Within r²SCAN+rVV10, a surface Ir atom (bonded to H and 9 Ir; 1.2 Å below the adsorbate-free surface's top heavy atom) beside intact adsorbed C2H6 on p(2×2)-O/Ir(111) (0.25 ML, fcc hollow) (adsorbate coverage of 0.98 per nm²) is found to have an Ir–H bond length of 2.00 Å, a shortest Ir–Ir bond length of 2.70 Å and an Ir-Ir bond length (max) of 2.72 Å.